Computed values

K$_{4}$O$_{5}$Se$_{2}$V$_{2}$ (C2/m, monoclinic) by DFT-r2SCAN → number of electrons in occupied 4p states per Se atom 4.9, selenium 4p band centre (filled states only, valence band top at zero) -1.26 eV
ZrCoNiSi$_{2}$ (zirconium cobalt nickel silicide) (I$\bar{4}$m2, tetragonal) by DFT-r2SCAN → number of electrons in occupied 4d states per Zr atom 3.1, zirconium 4d band centre (filled states only, Fermi level at zero) -2.66 eV, number of electrons in occupied 3d states per Co atom 8.0, cobalt 3d band centre (filled states only, Fermi level at zero) -2.26 eV, number of electrons in occupied 3d states per Ni atom 8.9, nickel 3d band centre (filled states only, Fermi level at zero) -2.71 eV
Ca$_{3}$PtAl$_{3}$Ge$_{2}$ (calcium platinum aluminum germanide) (P$\bar{6}$2m, hexagonal) by DFT-r2SCAN → number of electrons in occupied 4p states per Ge atom 3.6, germanium 4p band centre (filled states only, Fermi level at zero) -1.90 eV
K$_{3}$PrBi$_{2}$Se$_{6}$ (potassium praseodymium bismuth selenide) (C2/m, monoclinic) by r2SCAN+rVV10 → number of electrons in occupied 3p states per K atom 6.0, potassium 3p band centre (filled states only, valence band top at zero) -13.11 eV, number of electrons in occupied 5d states per Pr atom 1.8, number of electrons in occupied 6s states per Bi atom 2.0, bismuth 6s band centre (filled states only, valence band top at zero) -9.68 eV, number of electrons in occupied 6p states per Bi atom 2.2
C$_{2}$NaO$_{6}$Rb$_{3}$ (P$\bar{3}$m1, trigonal) by DFT-r2SCAN → number of electrons in occupied 4p states per Rb atom 6.0, rubidium 4p band centre (filled states only, valence band top at zero) -9.66 eV, number of electrons in occupied 2p states per C atom 1.4, carbon 2p band centre (filled states only, valence band top at zero) -5.73 eV, number of electrons in occupied 2p states per O atom 4.9, oxygen 2p band centre (filled states only, valence band top at zero) -2.90 eV
BaZn3Ga4 (P4/mmm) by DFT-r2SCAN → number of electrons in occupied 4p states per Ga atom 2.5, gallium 4p band centre (filled states only, Fermi level at zero) -3.06 eV
As$_{2}$LaO$_{8}$Sc (P$\bar{3}$m1, trigonal) by DFT-r2SCAN → number of electrons in occupied 5d states per La atom 1.0, lanthanum 5d band centre (filled states only, valence band top at zero) -2.41 eV, number of electrons in occupied 4f states per La atom 0.2, lanthanum 4f band centre (filled states only, valence band top at zero) -1.48 eV, number of electrons in occupied 3d states per Sc atom 1.1, scandium 3d band centre (filled states only, valence band top at zero) -3.17 eV
C10H12MnO4P (P-1) by r2SCAN+rVV10 → number of electrons in occupied 3p states per P atom 3.2, phosphorus 3p band centre (filled states only, valence band top at zero) -2.90 eV, number of electrons in occupied 2p states per O atom 4.4, oxygen 2p band centre (filled states only, valence band top at zero) -6.19 eV
beryllium diphosphide (P4$_{1}$2$_{1}$2, tetragonal) by DFT-r2SCAN → number of electrons in occupied 3p states per P atom 3.4, phosphorus 3p band centre (filled states only, valence band top at zero) -3.31 eV
Sr$_{2}$Pt$_{4}$CuP$_{3}$ (strontium platinum copper phosphide) (P$\bar{4}$m2, tetragonal) by DFT-r2SCAN → number of electrons in occupied 5d states per Pt atom 9.0, platinum 5d band centre (filled states only, Fermi level at zero) -3.89 eV, number of electrons in occupied 3d states per Cu atom 9.8, copper 3d band centre (filled states only, Fermi level at zero) -2.77 eV, number of electrons in occupied 3p states per P atom 3.8, phosphorus 3p band centre (filled states only, Fermi level at zero) -4.67 eV
H$_{3}$KO$_{6}$P$_{2}$ (P2$_{1}$/c, monoclinic) by DFT-r2SCAN → number of electrons in occupied 2p states per O atom 5.0, oxygen 2p band centre (filled states only, valence band top at zero) -3.09 eV
La2Ir4SnGe3 (P-4m2) by DFT-r2SCAN → number of electrons in occupied 5d states per La atom 2.1, lanthanum 5d band centre (filled states only, Fermi level at zero) -2.84 eV, number of electrons in occupied 4f states per La atom 0.2, lanthanum 4f band centre (filled states only, Fermi level at zero) -1.94 eV, number of electrons in occupied 5d states per Ir atom 8.1, iridium 5d band centre (filled states only, Fermi level at zero) -2.89 eV
intermetallic Hf$_{4}$Fe$_{2}$Bi$_{5}$ (P2/m, monoclinic) by r2SCAN+rVV10 → number of electrons in occupied 5d states per Hf atom 3.0, hafnium 5d band centre (filled states only, Fermi level at zero) -2.42 eV, number of electrons in occupied 3d states per Fe atom 6.9, iron 3d band centre (filled states only, Fermi level at zero) -2.19 eV, number of electrons in occupied 6s states per Bi atom 1.8, bismuth 6s band centre (filled states only, Fermi level at zero) -10.89 eV
SrInP (Pnma) by r2SCAN+rVV10 → number of electrons in occupied 5s states per In atom 1.1, indium 5s band centre (filled states only, Fermi level at zero) -6.97 eV, number of electrons in occupied 5p states per In atom 2.2, number of electrons in occupied 3p states per P atom 4.4, phosphorus 3p band centre (filled states only, Fermi level at zero) -3.04 eV
intermetallic Rh$_{2}$AuAl$_{3}$ (P4/mmm, tetragonal) by DFT-r2SCAN → number of electrons in occupied 4d states per Rh atom 8.5, rhodium 4d band centre (filled states only, Fermi level at zero) -3.43 eV, number of electrons in occupied 5d states per Au atom 9.6, gold 5d band centre (filled states only, Fermi level at zero) -5.96 eV, number of electrons in occupied 3p states per Al atom 2.2, aluminum 3p band centre (filled states only, Fermi level at zero) -4.87 eV
C$_{11}$H$_{19}$N$_{3}$O$_{3}$ (P1, triclinic) by r2SCAN+rVV10 → number of electrons in occupied 2p states per C atom 2.7, carbon 2p band centre (filled states only, valence band top at zero) -4.78 eV, number of electrons in occupied 1s states per H atom 0.7, hydrogen 1s band centre (filled states only, valence band top at zero) -5.08 eV, number of electrons in occupied 2p states per O atom 4.7, oxygen 2p band centre (filled states only, valence band top at zero) -2.88 eV